In experiments on bulk CdS (greenockite, P63mc), the band gap is 2.4 eV. a CdS(11-20) slab [R3m, rhombohedral] (film 4.1 angstroms in thickness) was studied in HSE06, where its calculated Eg equals 3.28 eV.

Ba substituting for K (12-fold site) in K3ScV2O8 [P-3m1] (16.7% Ba) was studied in r2SCAN, where its net spin magnetisation per cell equals 1 Bohr magnetons and its maximum site-projected spin moment equals 0.268 Bohr magnetons.

A Nb_{Sc} center in Ga2CuSc [P4/mmm, tetragonal] (substituted fraction x = 1/8) was studied in HSE06, where its N(E) within ~0.4 eV of EF equals 0.369 states/eV per atom.

Within PBEsol, a (100)-oriented film of FeCuSb (≈8 Å thick, Cu → Mn substitution at the outermost Cu sites) is found to have a magnetic moment of 1.28 μB per atom.

A neutral Va_{Zr} center (site 1 of 3) in Zr5C4N [C2/m, monoclinic] (30-site supercell) was studied in HSE06, where its N(E) within ~0.4 eV of EF equals 0.251 states/eV per atom.

Within PBEsol, Pd substituting for Pt in Ba6PtAs2 [P-1] (1 in 4) is found to have a N(E) within ~0.4 eV of EF of 0.776 states/eV per atom.

Sn substituting for Mg in BaMg2Ge2 [I4/mmm] (1 in 10) was studied in r2SCAN, where its unit-cell parameter a equals 4.635 Å, its cell length c equals 11.64 Å, its average of the 4 shortest interatomic distances from the doping site equals 2.839 Å and its volumetric strain based on volume per atom equals 1.171 %.

CuNaRbAs [Ama2, orthorhombic] was studied in PBEsol, where its ρ equals 3.940 g/cm³, its mean distance to the closest neighbouring atom equals 2.798 Å, its unit-cell parameter a equals 5.734 Å, its b lattice parameter equals 7.430 Å, its cell length c equals 9.771 Å and its avg. distance from Na to its 15 NNs equals 3.581 Å.

a LaSO(110) slab [Cmce, orthorhombic] (film 5.4 angstroms in thickness) was studied in MACE-MPA-0 (machine-learned potential), where its E_surf equals 0.89 J/m2.

Within SG4, a ScCsGeBr6(11-20) slab [P312, trigonal] (film 14.0 angstroms in thickness) is found to have an electron affinity of 3.49 eV.

Within r²SCAN+rVV10, a NiMgSi(010) slab [Pnma, orthorhombic] (film 11.9 angstroms in thickness) is found to have a N(E) within ~0.2 eV of EF of 0.394 states/eV per atom.

Within rev-vdW-DF2, a Br_{O} center in AgNCO [P21/m, monoclinic] (substituted fraction x = 1/8) (remark: doubtful: the cell isn't fully relaxed) is found to have a substitutional energy of 0.66 eV.

A Pd_{Cu} center in CuPt2Mo4Nb [P-4m2, tetragonal] (substituted fraction x = 1/4) was studied in r2SCAN, where its substitutional energy equals -0.37 eV.

a Rh2V3Ta3(10-10) slab [R32, rhombohedral] (film 4.0 angstroms in thickness) was studied in PBEsol, where its N(E) within ~0.2 eV of EF equals 1.169 states/eV per atom.

Within r2SCAN, a neutral Cr vacancy in Rb2CrH5 [P4/mmm] (32-atom cell) (remark: not the ground state) is found to have an average outward displacement of the defect's nearest neighbors of -0.278 Å and a maximum atomic displacement in the host lattice of 2.455 Å.

Within r2SCAN, the (100) surface of CoPdP [P4/nmm] (3.6 Å film) is found to have a calculated Eg of 0.00 eV.